{"formula": "Sc6FeSb2", "sg": "P-62m", "case": "Pb-on-Sb substitution, 1 of 6 replaced", "xc": "r2SCAN", "mean density of states in a window of roughly ±0.4 eV centred on E_F [states/eV per atom]": 0.878}
{"formula": "Ba2ZrNbO6", "sg": "Fm-3m", "case": "Sb-on-Nb substitution, 1 of 4 replaced", "xc": "r2SCAN", "mean density of states in a window of roughly ±0.4 eV centred on E_F [states/eV per atom]": 0.142}
{"formula": "MoSiC2", "sg": "R3m", "case": "Al-on-Si substitution, 1 of 7 replaced", "xc": "r2SCAN", "mean density of states in a window of roughly ±0.4 eV centred on E_F [states/eV per atom]": 0.385}
{"formula": "NbW2CrP2", "sg": "P4mm", "xc": "LDA", "mean density of states in a window of roughly ±0.4 eV centred on E_F [states/eV per atom]": 0.571}
{"formula": "SiSn", "sg": "R-3m", "xc": "PBEsol", "mean density of states in a window of roughly ±0.4 eV centred on E_F [states/eV per atom]": 0.258}
{"formula": "Nb2CN", "sg": "R-3m", "case": "neutral C vacancy, 28-atom simulation cell", "xc": "r2SCAN", "mean density of states in a window of roughly ±0.4 eV centred on E_F [states/eV per atom]": 0.346}
{"formula": "Fe2PtNi9", "sg": "P4/mmm", "xc": "r2SCAN", "mean density of states in a window of roughly ±0.4 eV centred on E_F [states/eV per atom]": 0.862, "electron spin polarization in an energy window around E_F [%]": -60.40, "maximum site-projected spin moment [μB]": 3.161}
{"formula": "VMoN2", "sg": "P-3m1", "case": "neutral Mo vacancy, 36-atom cell", "xc": "PBEsol", "mean density of states in a window of roughly ±0.4 eV centred on E_F [states/eV per atom]": 0.440}
{"formula": "Au3Ag3Sn2", "sg": "Amm2", "case": "Ni substituting for Au (site 2 of 2), 1 in 12", "xc": "PBEsol", "mean density of states in a window of roughly ±0.4 eV centred on E_F [states/eV per atom]": 0.328}
{"formula": "RuIrO4", "sg": "Cmmm", "case": "neutral Ru-on-Ir antisite defect, biaxially strained by -1.5% in the (100) plane (tetragonal {110}), cell of 24 atoms", "xc": "PBEsol", "mean density of states in a window of roughly ±0.4 eV centred on E_F [states/eV per atom]": 0.517}
{"formula": "Ti2AlN", "sg": "P63/mmc", "case": "Zn substituting for Al, 25% Zn", "xc": "MS2", "mean density of states in a window of roughly ±0.4 eV centred on E_F [states/eV per atom]": 0.413}
{"formula": "TiN", "xc": "PW91", "mean density of states in a window of roughly ±0.4 eV centred on E_F [states/eV per atom]": 0.419}
{"formula": "L12 HfRh3", "case": "neutral interstitial H atom, 32-atom simulation cell", "xc": "LDA", "mean density of states in a window of roughly ±0.4 eV centred on E_F [states/eV per atom]": 0.861}
{"formula": "MgY", "sg": "P-6m2", "case": "neutral Mg-on-Y antisite (next to 12 Y), 24-atom cell", "xc": "MS2", "mean density of states in a window of roughly ±0.4 eV centred on E_F [states/eV per atom]": 1.087}
{"formula": "In6As2SbP3", "sg": "Cm", "xc": "revPBE", "mean density of states in a window of roughly ±0.4 eV centred on E_F [states/eV per atom]": 0.421}
{"formula": "beta-Ti3Au", "sg": "Pm-3n", "case": "Ag-on-Au substitution, 1 of 8 replaced", "xc": "r2SCAN", "mean density of states in a window of roughly ±0.4 eV centred on E_F [states/eV per atom]": 1.021}
{"formula": "ordered Zr0.5Ti0.5NbB4", "sg": "Cmmm", "xc": "r2SCAN", "mean density of states in a window of roughly ±0.4 eV centred on E_F [states/eV per atom]": 0.248, "E_mix (ref. ZrNb3B8 and ZrTi3B8, both P6/mmm) [meV/atom]": -8.829}
{"formula": "NbSiC2", "sg": "P6_3mc", "case": "neutral Si vacancy, 32-atom simulation cell", "xc": "PBEsol", "remark": "doubtful: the average over energy may be far from the value at the Fermi level itself, and can even change the other way", "mean density of states in a window of roughly ±0.4 eV centred on E_F [states/eV per atom]": 0.384}
{"formula": "ordered Ta0.5Nb0.5N", "sg": "P-6m2", "case": "W-on-Ta substitution, 1 of 8 replaced", "xc": "PBE", "mean density of states in a window of roughly ±0.4 eV centred on E_F [states/eV per atom]": 0.085}
{"formula": "NiAl", "sg": "P4/mmm", "case": "under -1% of biaxial strain in the (001) plane", "xc": "PBE", "mean density of states in a window of roughly ±0.4 eV centred on E_F [states/eV per atom]": 0.439}
{"formula": "ordered W0.5Mo0.5N", "sg": "P3m1", "case": "B-on-N substitution (site 4 of 4), 1 of 16 replaced", "xc": "LDA", "mean density of states in a window of roughly ±0.4 eV centred on E_F [states/eV per atom]": 0.337}
{"formula": "BaCuRuAs2", "sg": "I-4m2", "case": "neutral Ru-on-Cu antisite defect, 25-atom simulation cell", "xc": "PBEsol", "mean density of states in a window of roughly ±0.4 eV centred on E_F [states/eV per atom]": 0.711}
{"formula": "NbW3Se8", "sg": "Pmm2", "case": "neutral Se vacancy (site 1 of 4), 24-atom simulation cell", "xc": "LDA", "mean density of states in a window of roughly ±0.4 eV centred on E_F [states/eV per atom]": 0.312}
{"formula": "ZrMoS4", "sg": "Pmma", "case": "Br-on-S substitution (next to 2 Mo and 1 Zr), 6.25% Br-doped", "xc": "PBE+D3(BJ)", "mean density of states in a window of roughly ±0.4 eV centred on E_F [states/eV per atom]": 0.510}
{"formula": "hcp Mg", "case": "neutral lattice vacancy, 36-atom simulation cell", "xc": "vdW-DF", "mean density of states in a window of roughly ±0.4 eV centred on E_F [states/eV per atom]": 0.398}
{"formula": "PbGe", "sg": "P3m1", "xc": "PBE", "mean density of states in a window of roughly ±0.4 eV centred on E_F [states/eV per atom]": 0.420}
{"formula": "ZnSnN2", "sg": "P-6m2", "case": "neutral N vacancy (next to 2 Sn and 3 Zn), 32-atom cell", "xc": "PBEsol", "remark": "doubtful", "mean density of states in a window of roughly ±0.4 eV centred on E_F [states/eV per atom]": 0.064}
{"formula": "ordered NbS1.5Se0.5", "sg": "P3m1", "case": "Br-on-Se substitution, 1 of 4 replaced", "xc": "r2SCAN+rVV10", "mean density of states in a window of roughly ±0.4 eV centred on E_F [states/eV per atom]": 0.564}
{"formula": "AuCu2Sn3", "sg": "C2/m", "xc": "LDA", "mean density of states in a window of roughly ±0.4 eV centred on E_F [states/eV per atom]": 0.333}
{"formula": "Ba2ZrRuO6", "sg": "P4/mmm", "case": "Ca-on-Ba substitution, 1 of 8 replaced", "xc": "PBEsol", "mean density of states in a window of roughly ±0.4 eV centred on E_F [states/eV per atom]": 0.382, "electron spin polarization in an energy window around E_F [%]": -4.04, "total magnetic moment per cell [μB]": 4.585, "maximum site-projected spin moment [μB]": 0.606}
{"formula": "hexagonal Sc3In", "xc": "r2SCAN", "remark": "doubtful", "mean density of states in a window of roughly ±0.4 eV centred on E_F [states/eV per atom]": 1.308}
{"formula": "ordered In2.5Al0.5NSb2", "sg": "Pm", "case": "Ge-on-In substitution (site 3 of 5), 10% Ge-doped", "xc": "r2SCAN", "mean density of states in a window of roughly ±0.4 eV centred on E_F [states/eV per atom]": 0.175}